First-principles data

Si0.5Ge0.5(100)-(2×1) with one H per dimer atom, after substituting I for 0.8 H per nm², removal of one surface atom as GeI(g), 1.23 nm² surface cell
functional: RPBE//r2SCAN+rVV10
remark: not checked against measurements; an upper bound; one random arrangement of the alloy
removal energy of the most easily removed site found, with surface species providing any ligands: 4.02 eV

clean Ru(0001) surface after uptake of 11.9 F atoms/nm², removal of one surface atom as RuF4(g), 0.76 nm² surface cell
functional: RPBE//r2SCAN+rVV10
remark: not checked against measurements; an upper bound
removal energy of the most easily removed site found, with surface species providing any ligands: 2.80 eV

clean Si(100) p(2×2) with asymmetric dimers, removal of one surface atom as Si(g), 1.18 nm² surface cell
functional: RPBE//r2SCAN+rVV10
remark: not checked against measurements; an upper bound
removal energy of the most easily removed site found, with surface species providing any ligands: 5.56 eV

clean Cu(110) surface after uptake of 8.4 Cl atoms/nm², removal of one surface atom as CuCl2(g), 0.72 nm² surface cell
functional: RPBE//r2SCAN+rVV10
remark: not checked against measurements; an upper bound
removal energy of the most easily removed site found, with surface species providing any ligands: 1.13 eV

clean Al(110) surface after uptake of 1.1 O atoms/nm², removal of one surface atom as AlO(g), 0.90 nm² surface cell
functional: RPBE//r2SCAN+rVV10
remark: not checked against measurements; an upper bound
removal energy of the most easily removed site found, with surface species providing any ligands: 4.37 eV

wurtzite ZnO(0001) hydroxylated with 5.6 bridging OH per nm², after substitution of 3.7 OH per nm² by Br, removal of one surface atom as ZnBr2(g), 1.08 nm² surface cell
functional: r2SCAN+rVV10
remark: not checked against measurements; an upper bound; the polar slab has an unscreened field
removal energy of the most easily removed site found, with surface species providing any ligands: 4.25 eV

hydroxylated monoclinic HfO2(-111), with 2.3 terminal OH and 2.3 bridging OH per nm², after adsorbing 1.5 HCl per nm², removal of one surface atom as H2O(g), 1.31 nm² cell
functional: HSE06//r2SCAN+rVV10
remark: not checked against measurements; an upper bound
removal energy of the most easily removed site found, with surface species providing any ligands: 1.11 eV